Calculated properties

We ran DFT (r2SCAN) on LaNi4In6 in I-42m and found that its ρ(300 K) for 8 nm × 8 nm wire (r2SCAN, SOC-corrected where applicable) is 85.0 μΩ·cm, its r2SCAN Drude scattering time τ of electrons at 300 K, including any SOC correction is 18.1 fs, its r2SCAN Ziman electron-phonon resistivity at 77 K, SOC-corrected where applicable is 10.59 μΩ·cm, its unscreened free-carrier plasma energy (r2SCAN meta-GGA, any SOC correction included) is 2.21 eV, its temperature coefficient of the phonon-limited resistivity at 300 K (r2SCAN, with any spin-orbit correction) is 0.351 % per K and its electrical resistivity anisotropy ratio (max/min) is 1.41.
We ran DFT (r2SCAN) on Sc4P3S in Cmmm and found that its ρ(300 K) for 8 nm × 8 nm wire (r2SCAN, SOC-corrected where applicable) is 29.0 μΩ·cm, its r2SCAN Drude scattering time τ of electrons at 300 K, including any SOC correction is 21.3 fs, its r2SCAN Ziman electron-phonon resistivity at 77 K, SOC-corrected where applicable is 1.04 μΩ·cm, its unscreened free-carrier plasma energy (r2SCAN meta-GGA, any SOC correction included) is 4.10 eV, its temperature coefficient of the phonon-limited resistivity at 300 K (r2SCAN, with any spin-orbit correction) is 0.413 % per K and its ratio of worst-direction to best-direction resistivity in r2SCAN, after any SOC correction is 1.02.